First-principles data

Calculations on Al₃AgNa₂O₆ [C2/m] with PBE0 (remark: doubtful: it includes the strain energy of another functional's geometry) yield an energy of mixing from NaAlO2 and AgAlO2 in the R-3m structure of 27.42 meV/atom.